First-principles data

Task: estimate the r2SCAN result for Pb impurity at the Σ9 (221)[1-10] symmetric tilt grain boundary in face-centered cubic Cu (one solute per 0.77 nm² of boundary area) (remark: this method missed its lab check).
Answer: energy change on moving the solute from a substitutional site in bulk Cu to the most stable segregation site -0.54 eV